First-principles data

According to HSE06, thorium nitride bromide [No. 129] (remark: doubtful: it relaxed to a cell whose proportions differ from the given one's by over 8%; without LO-TO splitting) has a maximum zone-center phonon frequency (no LO-TO splitting) of 610 cm⁻¹.
According to r2SCAN, Sn₂Ge₃C [No. 44] (remark: without LO-TO splitting) has a maximum zone-center phonon frequency (no LO-TO splitting) of 629 cm⁻¹.